Simulation summary

Task: estimate the r2SCAN+rVV10 result for rhombohedral ScIn2S4 (space group R-3m).
Answer: volume 24.0 Å³/atom